TmOI (P4/nmm), interstitial O / r2SCAN+rVV10 with HSE06 band edges (remark: further charges may be stable) / unpaired electrons (charge 0): 0.00 / unpaired electrons (charge -1): 1 / unpaired electrons (charge -2): 0.00
Ca2SnO4 (Pbam, no. 55), N_O center, Wyckoff site 4g, x = 0.23, y = 0.05, z = 0 / r2SCAN with HSE06 band edges / unpaired electrons (charge +3): 0.00 / unpaired electrons (charge +2): 1 / unpaired electrons (charge +1): 0.00 / unpaired electrons (charge 0): 1 / unpaired electrons (charge -1): 0.00